First-principles data

According to r2SCAN, cubic HfTiMoNi (F-43m) has a mean Bader atomic volume of hafnium of 14.1 Å³, a mean Bader atomic volume of titanium of 10.5 Å³, a mean Bader atomic volume of molybdenum of 21.2 Å³ and a mean Bader atomic volume of nickel of 16.8 Å³.
At the r2SCAN level, cubic Sr4CuTi3O12 (Im-3m) shows a mean Bader atomic volume of strontium of 15.4 Å³, a mean Bader atomic volume of copper of 7.1 Å³, a mean Bader atomic volume of titanium of 6.6 Å³ and a mean Bader atomic volume of oxygen of 12.2 Å³.
According to r2SCAN, La8ScMg2 (C2/m) has a mean Bader atomic volume of lanthanum of 35.7 Å³, a mean Bader atomic volume of scandium of 26.6 Å³ and a mean Bader atomic volume of magnesium of 30.3 Å³.
According to r2SCAN, tetragonal YPdB4 (I4/mmm) has a mean Bader atomic volume of yttrium of 13.8 Å³, a mean Bader atomic volume of palladium of 16.4 Å³ and a mean Bader atomic volume of boron of 9.0 Å³.